| Compound | Case | Method | Remark | Result |
|---|---|---|---|---|
| SiO2 on a Si(001) substrate (model #2) | Si dangling bond (backed by three Si, a centre of the Pb family) near the interface, 1.2 Å into the Si from interface 2, total charge 0, reaction: Si-H + NH3 → Si-NH2 + H2 | HSE06 + transition-state theory with a kT/h prefactor | one path at one site in one model; the bonds that change differ from those named; not checked against measurements | log10 of the ZPE-corrected forward rate constant in s⁻¹ at 125 °C -9.3; log10 of the ZPE-corrected forward rate constant in s⁻¹ at 400 °C 0.0 |
| unsaturated Ge bond with Ge_2Si back-bonds near the SiO2/Si0.25Ge0.75(001) interface, Si0.25Ge0.75 being strain-free | 0.5 Å into the Si0.25Ge0.75 from interface 2, total charge 0, reaction: Ge-H → bare Ge + H on a nearby anion | HSE06 + transition-state theory with a kT/h prefactor | one path at one site in one model; this method missed its lab check | log10 of the ZPE-corrected forward rate constant in s⁻¹ at 125 °C -20.1; log10 of the ZPE-corrected forward rate constant in s⁻¹ at 400 °C -6.4; log10 of the ZPE-corrected reverse rate constant in s⁻¹ at 125 °C 3.4; log10 of the ZPE-corrected reverse rate constant in s⁻¹ at 400 °C 7.5 |